Compound & Symmetry & Method & N(E$_{F}$) with SOC [per eV per atom] \\
\hline
Ba1 Hg1 Pu1 Te3 & P2$_{1}$/m & r2SCAN+rVV10 & 0.27 \\